| Crystal | Symmetry | System | Theory | Remark | Result |
|---|---|---|---|---|---|
| AlCu₃ | Pmmn | substitutional Cu on the Al sublattice paired with a single Al vacancy, in the setting with a < b | PBEsol | the same calculation in r2SCAN missed its lab check on diffusion in compounds; its lowest form is Cu vacancy plus 2 × Cu on Al's site; a lower path may exist | migration barrier (along c) 1.08 eV; activation energy of diffusion, formation plus migration (along c, stoichiometric crystal at 300 °C) 2.82 eV; migration barrier counted from the lowest metastable state on its path (along c) 0.88 eV; saddle-point energy relative to the unreconstructed defect (along c) 0.82 eV |
| Ru adatom on Ru/Si-terminated Pnma Ru2Si(100) | - | bulk-terminated, minimum-surface-energy termination | RPBE | the same calculation in r2SCAN missed its lab check on pure metals' adatoms; may include the magnetism of the slab's underside; uses lower magnetic states in which it wasn't relaxed; this ideal face wouldn't be stable in equilibrium | migration barrier (along [010]) 1.35 eV; activation energy of diffusion, formation plus migration (along [010], stoichiometric crystal at 300 °C) 1.88 eV; migration barrier (across [010]) 1.72 eV; activation energy of diffusion, formation plus migration (across [010], stoichiometric crystal at 300 °C) 2.25 eV |
| wurtzite GaN | P63mc | Mg migration by the interstitial mechanism, path: the lowest for long-range travel, charge +2 | PBEsol | not checked against measurements | migration barrier 1.95 eV |
| cubic diamond (carbon) | - | Feᵢ migration, path: the lowest for long-range travel, charge 0 | PBEsol | - | migration barrier 1.40 eV |
| titanium disilicide | Fddd | Sn diffusion by exchange with a vacancy, Si-site substitutional–vacancy pair, vacancy also on the Si site, a shortest and c longest axis | PBEsol on r²SCAN geometries | not checked against measurements; activation energies built on it missed their lab check | migration barrier (within the (001) plane) 0.96 eV; upper bound on the migration barrier (in all three dimensions) 1.00 eV; top of the highest hop in which the guest moves (above the lowest guest-vacancy pair) 0.80 eV |
| diffusion of the Si vacancy along the coincidence interface of tetragonal MoSi2(110) with N-terminated wurtzite AlN(000-1) | - | 4:9 heterointerface supercell, azimuthal angle 0.1°, misfit strain of -2.8% and -3.1% accommodated in AlN | r²SCAN | this method missed its lab check; an idealized interface | migration barrier (along [-111]) 1.20 eV; migration barrier (in the plane, perpendicular to [-111]) 1.61 eV; migration barrier in the easiest direction minus the bulk's 0.62 eV; migration barrier in the easiest direction minus the bulk's, plus the segregation energy -0.89 eV |
| divanadium nitride | P3̄1m | Coᵢ migration | r²SCAN | not checked against measurements | migration barrier (within the (001) plane) 1.77 eV; migration barrier (in all three dimensions) 2.10 eV; solution energy at the highest saddle (against bulk Co) 5.32 eV |
| Ru vacancy on the (101̄1) surface of hcp Ru | - | bulk-terminated, minimum-surface-energy termination | r²SCAN | this method missed its lab check on pure metals' adatoms; may include the magnetism of the slab's underside; uses lower magnetic states in which it wasn't relaxed | migration barrier (along [010]) 1.04 eV; activation energy of diffusion, formation plus migration (along [010]) 2.30 eV; migration barrier (across [010]) 1.40 eV; activation energy of diffusion, formation plus migration (across [010]) 2.65 eV |
| alpha-quartz silica | P3₂21 | Beᵢ migration, path: the lowest for long-range travel along one line, charge +2 | PBEsol | not checked against measurements | migration barrier 0.51 eV; migration volume (positive if pressure raises the barrier) -3.8 Å³; slope of the migration barrier with tensile biaxial strain in the (001) plane 9 meV/%; slope of the migration barrier with tensile strain under uniaxial stress along [100] (minimum over orientations) -5 meV/%; slope of the migration barrier with tensile strain under uniaxial stress along [100] (maximum over orientations) 12 meV/% |
| Si adatom on Si-terminated A15 Mo3Si(210) | - | bulk-terminated, minimum-surface-energy termination | PBEsol | the same calculation in r2SCAN missed its lab check on pure metals' adatoms; this ideal face wouldn't be stable in equilibrium | migration barrier (along [001]) 1.84 eV; migration barrier (across [001]) 3.11 eV |
| tantalum disilicide | P6₂22 | substitutional Si on the Ta sublattice paired with a single Ta vacancy | PBEsol | the same calculation in r2SCAN missed its lab check on diffusion in compounds; a lower path may exist | migration barrier (in the basal plane) 4.98 eV; activation energy of diffusion, formation plus migration (in the basal plane, stoichiometric crystal at 300 °C) 9.97 eV; migration barrier counted from the lowest metastable state on its path (in the basal plane) 4.74 eV; migration barrier (along c) 4.59 eV; activation energy of diffusion, formation plus migration (along c, stoichiometric crystal at 300 °C) 9.59 eV |
| TaN | P-6m2 | Ti migration by the interstitial mechanism | optB86b-vdW on r²SCAN geometries | not checked against measurements; a lower path may be missing | migration barrier (within the (001) plane) 2.09 eV; upper bound on the migration barrier (in all three dimensions) 2.51 eV; solution energy at the highest saddle (against bulk Ti) 12.73 eV |